Simulation summary

* hexagonal AuC₂SiV₄ in P-6m2: r2SCAN DOS near E_F (about ±0.4 eV) 0.674 states/eV per atom
* YPdZnGe2 in I-4m2, neutral Ge-on-Pd antisite, 25-atom cell: PBEsol DOS near E_F (about ±0.4 eV) 0.336 states/eV per atom
* orthorhombic PtSnTe in Pca2₁, neutral platinum on the tellurium site (Pt_Te), supercell size: 24 atoms: PBEsol DOS near E_F (about ±0.4 eV) 0.206 states/eV per atom
* rhombohedral AgNi₂PdSc₄ in R-3m: PBEsol DOS near E_F (about ±0.4 eV) 0.757 states/eV per atom
* monoclinic InNSc₂Y in P2/m, titanium at the scandium position (Ti_Sc), on 1 of 12 sublattice sites: SOGGA DOS near E_F (about ±0.4 eV) 0.530 states/eV per atom
* monoclinic Cu₃Pt in C2/m, neutral copper vacancy (V_Cu) (site 3 of 3), supercell size: 32 atoms: SOGGA DOS near E_F (about ±0.4 eV) 0.376 states/eV per atom
* TiTaIr2Co4 in Pmm2: r2SCAN DOS near E_F (about ±0.4 eV) 0.854 states/eV per atom
* cubic ordered Cd₀.₇₅Hg₀.₂₅S in Pm-3m: PBEsol DOS near E_F (about ±0.4 eV) 0.165 states/eV per atom
* trigonal Ni₃Pt₂Sn₄ in P3m1, neutral nickel on the platinum site (Ni_Pt) (8-fold site), supercell size: 36 atoms: HISS DOS near E_F (about ±0.4 eV) 0.310 states/eV per atom
* trigonal Al₃Pd₂Sc₃Si in P31m: r2SCAN-L DOS near E_F (about ±0.4 eV) 0.479 states/eV per atom
* cubic ordered Hf₀.₅Zr₀.₅V₂ in F-43m: HISS DOS near E_F (about ±0.4 eV) 1.539 states/eV per atom
* LaScNi4 in F-43m, Zr substituting for Sc, 1 in 4: vdW-DF2 DOS near E_F (about ±0.4 eV) 0.770 states/eV per atom
* orthorhombic HfInMnS₃ in Cmcm, neutral manganese vacancy (V_Mn), supercell size: 36 atoms: HSE06 (remark: not the ground state) DOS near E_F (about ±0.4 eV) 0.157 states/eV per atom, spin polarisation in the vicinity of the Fermi level -87.07 %, net spin magnetic moment per cell 21 μ_B, highest spin moment of any atom 4.155 μ_B
* BaOsFeO6 in P312, neutral O vacancy, 27-atom cell: PBEsol (remark: doubtful) DOS near E_F (about ±0.4 eV) 0.481 states/eV per atom, spin polarisation in the vicinity of the Fermi level -40.32 %, net spin magnetic moment per cell 2.019 μ_B, highest spin moment of any atom 2.192 μ_B
* trigonal AuBi₃Cu₅Sn₃ in P3m1: AM05 DOS near E_F (about ±0.4 eV) 0.395 states/eV per atom
* orthorhombic C₃Hf₂NTa₂ in Pmmm, neutral carbon self-interstitial (Cᵢ), supercell size: 32 atoms: HSE06 DOS near E_F (about ±0.4 eV) 0.174 states/eV per atom
* rhombohedral ordered In₀.₂Ga₀.₈P₀.₂Sb₀.₈ in R3m, neutral phosphorus on the antimony site (P_Sb) (site 3 of 4), supercell size: 30 atoms: PBEsol (remark: doubtful: it relaxed to a cell whose proportions differ from the given one's by over 8%) DOS near E_F (about ±0.4 eV) 0.085 states/eV per atom
* trigonal Cr₄Se₈Ti in P-3m1: rMS-RPBEl DOS near E_F (about ±0.4 eV) 0.319 states/eV per atom, spin polarisation in the vicinity of the Fermi level 53.22 %, highest spin moment of any atom 3.054 μ_B
* YPt2Ge2 in Cmme, Zn substituting for Ge (4-fold site), 1 in 12: r2SCAN DOS near E_F (about ±0.4 eV) 0.422 states/eV per atom
* tetragonal Cu₄PdPt₄ in I4/mmm, neutral hydrogen interstitial defect (Hᵢ), supercell size: 27 atoms: HISS DOS near E_F (about ±0.4 eV) 0.353 states/eV per atom
* tetragonal InSn₅Y₈ in I-4, neutral yttrium vacancy (V_Y) (site 1 of 2), supercell size: 28 atoms: HSE06 (remark: doubtful: the average over energy may be far from the value at the Fermi level itself, and can even change the other way) DOS near E_F (about ±0.4 eV) 0.442 states/eV per atom
* trigonal Ge₇Ta₁₀ in P-31m, indium at the germanium position (In_Ge) (6-fold site), on 1 of 14 sublattice sites: r2SCAN+SOC DOS near E_F (about ±0.4 eV) 0.444 states/eV per atom
* hexagonal SiSn₃Zr₅ in P6₃/mcm, neutral tin on the silicon site (Sn_Si), supercell size: 36 atoms: HSE06 DOS near E_F (about ±0.4 eV) 0.446 states/eV per atom
* Y10Ga3Bi3 in P-62m, Lu substituting for Y (next to 3 Bi, 2 Ga and 10 Y), 1 in 20: HSE06 DOS near E_F (about ±0.4 eV) 0.476 states/eV per atom
* monoclinic ordered Ge₀.₅Si₂Sn₀.₅C₂ in Cm: LDA DOS near E_F (about ±0.4 eV) 0.109 states/eV per atom
* hexagonal GeMn₃ in P6₃/mmc, antimony at the germanium position (Sb_Ge), on 1 of 6 sublattice sites: HSE06 DOS near E_F (about ±0.4 eV) 0.505 states/eV per atom, spin polarisation in the vicinity of the Fermi level -53.41 %, net spin magnetic moment per cell 75.46 μ_B, highest spin moment of any atom 4.289 μ_B
* tetragonal Cu₄Ti₃ in I4/mmm, scandium at the titanium position (Sc_Ti) (10-fold site), on 1 of 15 sublattice sites: BEEF-vdW DOS near E_F (about ±0.4 eV) 0.589 states/eV per atom, spin polarisation in the vicinity of the Fermi level 2.69 %, net spin magnetic moment per cell 1.326 μ_B, highest spin moment of any atom 0.261 μ_B
* MgZr4Cu in P4/mmm: LDA DOS near E_F (about ±0.4 eV) 0.870 states/eV per atom
* triclinic ordered Ta₀.₇₅Nb₀.₂₅Ir₂ in P1: LDA DOS near E_F (about ±0.4 eV) 0.654 states/eV per atom
* tetragonal Hf₄PdPt in P4/mmm, aluminum at the platinum position (Al_Pt), on 1 of 4 sublattice sites: HISS DOS near E_F (about ±0.4 eV) 0.471 states/eV per atom
* tetragonal Al₃CoSc₄ in P4/mmm, ruthenium at the cobalt position (Ru_Co), on 1 of 4 sublattice sites: optPBE-vdW DOS near E_F (about ±0.4 eV) 0.510 states/eV per atom, spin polarisation in the vicinity of the Fermi level 8.30 %, net spin magnetic moment per cell 1.904 μ_B, highest spin moment of any atom 0.882 μ_B
* tetragonal Al₂BaSn₂ in P4/nmm, neutral barium vacancy (V_Ba), supercell size: 30 atoms: N12 DOS near E_F (about ±0.4 eV) 0.379 states/eV per atom